1. AlI(ads) on (Al,Ni)-terminated NiAl(110) with Cl preadsorbed at 7.5 nm⁻², in-plane cell area 0.94 nm²: rev-vdW-DF2 shortest bond from adsorbate Al to surface Ni 2.34 Å, shortest bond from adsorbate Al to surface Al 3.09 Å, Al-I bond length within the adsorbate 2.52 Å
2. AlMe2Cl adsorbed on bare Ni(111), coverage 1.20 per nm², reacted: split into AlCH3Cl (on Ni) and CH3 (on Ni), 1 Al-C bond opened: vdW-DF2 shortest bond from adsorbate Al to surface Ni 2.43 Å